First-principles data

| Crystal | Functional | Remark | Result |
|---|---|---|---|
| P-3m1 SnS2(0001) on P21 Te2O5(001), fit 2 | r2SCAN+rVV10 with HSE06 band edges | - | valence band offset of SnS$_2$ with respect to Te$_2$O$_5$ 1.05 eV; conduction band offset of SnS$_2$ with respect to Te$_2$O$_5$ -0.00406 eV |
| orthorhombic Rb$_2$S$_3$(110)/tetragonal PbTiO$_3$(100) interface | r2SCAN+rVV10 with HSE06 band edges | - | valence band offset of Rb$_2$S$_3$ with respect to PbTiO$_3$ 0.991 eV; conduction band offset of Rb$_2$S$_3$ with respect to PbTiO$_3$ 0.529 eV |
| Fm-3m Rb2PtCl6(111) on Fm-3m Cs2PtCl6(111) | r2SCAN+rVV10 with HSE06 band edges | - | valence band offset of Rb$_2$PtCl$_6$ with respect to Cs$_2$PtCl$_6$ 0.0764 eV; conduction band offset of Rb$_2$PtCl$_6$ with respect to Cs$_2$PtCl$_6$ -0.0630 eV |
| Fm-3m CaO(100) on R-3c Al2O3(0001) | r2SCAN+rVV10 with HSE06 band edges | - | valence band offset of CaO with respect to Al$_2$O$_3$ 1.95 eV; conduction band offset of CaO with respect to Al$_2$O$_3$ -0.935 eV |
| cubic NaBr(100)/tetragonal AgAlSe$_2$(101) interface, fit 3 | r2SCAN+rVV10 with HSE06 band edges | - | valence band offset of NaBr with respect to AgAlSe$_2$ -1.37 eV; conduction band offset of NaBr with respect to AgAlSe$_2$ 1.66 eV |
| fluorite ThO$_2$(110)/rhombohedral LaAlO$_3$(10-14) interface | r2SCAN+rVV10 with HSE06 band edges | - | valence band offset of ThO$_2$ with respect to LaAlO$_3$ -0.0343 eV; conduction band offset of ThO$_2$ with respect to LaAlO$_3$ 0.753 eV |
| SiC(110) (F-43m)/orthorhombic CaSc$_2$O$_4$(100) interface, fit 2 | r2SCAN+rVV10 with HSE06 band edges | - | valence band offset of SiC with respect to CaSc$_2$O$_4$ 1.04 eV; conduction band offset of SiC with respect to CaSc$_2$O$_4$ -1.93 eV |
| trigonal MgCl$_2$(0001)/trigonal MgO$_2$H$_2$(0001) interface | r2SCAN+rVV10 with HSE06 band edges | - | valence band offset of MgCl$_2$ with respect to MgO$_2$H$_2$ -3.43 eV; conduction band offset of MgCl$_2$ with respect to MgO$_2$H$_2$ -2.97 eV |
| cubic LiCl(100)/cubic Lu$_2$O$_3$(100) interface | r2SCAN+rVV10 with HSE06 band edges | - | valence band offset of LiCl with respect to Lu$_2$O$_3$ -0.761 eV; conduction band offset of LiCl with respect to Lu$_2$O$_3$ 1.42 eV |
| cubic NaF(100)/orthorhombic GeAsSe(001) interface | r2SCAN+rVV10 with HSE06 band edges | - | valence band offset of NaF with respect to GeAsSe -2.54 eV; conduction band offset of NaF with respect to GeAsSe 4.02 eV |
| R-3m GaGeTe(0001) on I4/mmm Dy2O2Te(102) | r2SCAN+rVV10 with HSE06 band edges | 4f levels left out | valence band offset of GaGeTe with respect to Dy$_2$O$_2$Te -0.330 eV; conduction band offset of GaGeTe with respect to Dy$_2$O$_2$Te -1.19 eV |
| zircon-type YVO$_4$(100)/cubic HfO$_2$(111) interface | r2SCAN+rVV10 with HSE06 band edges | - | valence band offset of YVO$_4$ with respect to HfO$_2$ -0.493 eV; conduction band offset of YVO$_4$ with respect to HfO$_2$ -1.47 eV |
| cubic CeO$_2$(111)/InSe(0001) (P6$_3$/mmc) interface | r2SCAN+rVV10 with HSE06 band edges | - | valence band offset of CeO$_2$ with respect to InSe -0.843 eV; conduction band offset of CeO$_2$ with respect to InSe 1.51 eV |
| orthorhombic Ag$_2$SO$_4$(011)/tetragonal LaOF(100) interface | r2SCAN+rVV10 with HSE06 band edges | - | valence band offset of Ag$_2$SO$_4$ with respect to LaOF 0.749 eV; conduction band offset of Ag$_2$SO$_4$ with respect to LaOF -2.48 eV |
| antifluorite Na$_2$Te(111)/antifluorite K$_2$Te(111) interface | r2SCAN+rVV10 with HSE06 band edges | - | valence band offset of Na$_2$Te with respect to K$_2$Te 0.156 eV; conduction band offset of Na$_2$Te with respect to K$_2$Te 0.0944 eV |
| cubic BaZrO$_3$(110)/spinel ZnCr$_2$O$_4$(110) interface, fit 2 | r2SCAN+rVV10 with HSE06 band edges | - | valence band offset of BaZrO$_3$ with respect to ZnCr$_2$O$_4$ -1.24 eV; conduction band offset of BaZrO$_3$ with respect to ZnCr$_2$O$_4$ -0.822 eV |
| TiO$_2$(112) (I4$_1$/amd)/tetragonal ZrO$_2$(100) interface | r2SCAN+rVV10 with HSE06 band edges | - | valence band offset of TiO$_2$ with respect to ZrO$_2$ -0.433 eV; conduction band offset of TiO$_2$ with respect to ZrO$_2$ -2.53 eV |
| cubic Ar(100)/orthorhombic Bi$_2$TeO$_6$(010) interface | r2SCAN+rVV10 with HSE06 band edges | - | valence band offset of Ar with respect to Bi$_2$TeO$_6$ -3.03 eV; conduction band offset of Ar with respect to Bi$_2$TeO$_6$ 4.41 eV |
| cubic RbF(100)/cubic PtP$_2$(100) interface | r2SCAN+rVV10 with HSE06 band edges | - | valence band offset of RbF with respect to PtP$_2$ -1.78 eV; conduction band offset of RbF with respect to PtP$_2$ 4.21 eV |
| Fm-3m CaO(100) on I41/a HfGeO4(001) | r2SCAN+rVV10 with HSE06 band edges | - | valence band offset of CaO with respect to HfGeO$_4$ 1.15 eV; conduction band offset of CaO with respect to HfGeO$_4$ 0.224 eV |
| cubic Si(111)/trigonal MgAl$_2$C$_2$(0001) interface | r2SCAN+rVV10 with HSE06 band edges | - | valence band offset of Si with respect to MgAl$_2$C$_2$ 0.285 eV; conduction band offset of Si with respect to MgAl$_2$C$_2$ -1.13 eV |
| cubic NaCl(100)/orthorhombic AlO$_2$H(100) interface | r2SCAN+rVV10 with HSE06 band edges | - | valence band offset of NaCl with respect to AlO$_2$H 0.265 eV; conduction band offset of NaCl with respect to AlO$_2$H -0.900 eV |
| tetragonal HfO$_2$(001)/rhombohedral GeTe(11-20) interface | r2SCAN+rVV10 with HSE06 band edges | - | valence band offset of HfO$_2$ with respect to GeTe -4.43 eV; conduction band offset of HfO$_2$ with respect to GeTe 1.17 eV |
| PbFCl-type CaHBr(001)/cubic PbS(100) interface | r2SCAN+rVV10 with HSE06 band edges | - | valence band offset of CaHBr with respect to PbS -2.92 eV; conduction band offset of CaHBr with respect to PbS 1.79 eV |
| rock-salt NaI(100)/rhombohedral Ba$_2$NF(10-14) interface | r2SCAN+rVV10 with HSE06 band edges | - | valence band offset of NaI with respect to Ba$_2$NF -2.72 eV; conduction band offset of NaI with respect to Ba$_2$NF -0.0937 eV |
| cubic BaF$_2$(110)/β-SiB$_3$(100) interface, fit 2 | r2SCAN+rVV10 with HSE06 band edges | - | valence band offset of BaF$_2$ with respect to SiB$_3$ -5.41 eV; conduction band offset of BaF$_2$ with respect to SiB$_3$ 1.23 eV |
| cubic CaS(100)/tetragonal InGaAs$_2$(100) [zincblende (110)] interface | r2SCAN+rVV10 with HSE06 band edges | - | valence band offset of CaS with respect to InGaAs$_2$ -1.88 eV; conduction band offset of CaS with respect to InGaAs$_2$ 0.952 eV |
| tetragonal CuInS$_2$(110)/cubic GaP(110) interface | r2SCAN+rVV10 with HSE06 band edges | - | valence band offset of CuInS$_2$ with respect to GaP -0.0827 eV; conduction band offset of CuInS$_2$ with respect to GaP -1.11 eV |
| cubic InP(110)/monoclinic As$_2$Te$_3$(201) interface | r2SCAN+rVV10 with HSE06 band edges | - | valence band offset of InP with respect to As$_2$Te$_3$ -0.422 eV; conduction band offset of InP with respect to As$_2$Te$_3$ 0.294 eV |
| cubic CuCl(100)/orthorhombic AlGaN$_2$(100) [wurtzite (11-20)] interface | r2SCAN+rVV10 with HSE06 band edges | - | valence band offset of CuCl with respect to AlGaN$_2$ 0.569 eV; conduction band offset of CuCl with respect to AlGaN$_2$ -1.46 eV |
| β-PbF$_2$(111)/rhombohedral GeSb$_2$Te$_4$(0001) interface | r2SCAN+rVV10 with HSE06 band edges | - | valence band offset of PbF$_2$ with respect to GeSb$_2$Te$_4$ -2.65 eV; conduction band offset of PbF$_2$ with respect to GeSb$_2$Te$_4$ 2.56 eV |
| orthorhombic Si$_2$N$_2$O(010)/layered LiNbO$_2$(0001) interface | r2SCAN+rVV10 with HSE06 band edges | - | valence band offset of Si$_2$N$_2$O with respect to LiNbO$_2$ -3.66 eV; conduction band offset of Si$_2$N$_2$O with respect to LiNbO$_2$ 0.634 eV |